First-principles data

r²SCAN predicts that an O atom (neighbours Ga at 1.82 Å (which has 3 O), In at 2.09 Å (5 O), In at 2.14 Å (5 O); 3.21 Å from the defect) at an O vacancy holding one H (charge 0; as H on metal; the missing O was bonded to 1 Ga and 2 Zn; nearest metals Ga at 1.7 Å, Zn at 1.8 Å, Zn at 1.8 Å, In at 3.1 Å and Zn at 3.5 Å) in InGaZnO4 (amorphous, low density, 5.24 g/cm³) (remark: not checked against measurements; a learned potential made the glass; it may ionize in a larger cell; this form is never the stable one in HSE06) has an A_iso(¹⁷O) of -37.7 MHz, a ¹⁷O hyperfine tensor eigenvalue closest to zero of -30.2 MHz, a principal ¹⁷O HFCC (middle in magnitude) of -30.4 MHz and a ¹⁷O hyperfine coupling A_zz (largest-magnitude principal value) of -52.5 MHz.